First-principles data

r2SCAN+rVV10 gives the reaction BH3(g) + H* → BH2* + H2(g) (exchange with a surface group; the two bonds swap partners) at a surface Si atom on H-covered Si(001)-2×1, strained by −1.5% in its plane (2.29 nm² cell) a product-state bond length of the newly formed B–Si bond of 1.92 Å. r2SCAN+rVV10 gives the reaction BH3(g) → BH2* + H* (dissociative adsorption) at the two atoms of one dimer (bare Si and bare Si) on clean Ge(001)-2×1 terminated by a monolayer of Si (periodic surface cell, 2.56 nm²) a product-state bond length of the newly formed B–Si bond of 1.94 Å and a product-state bond length of the newly formed H–Si bond of 1.50 Å.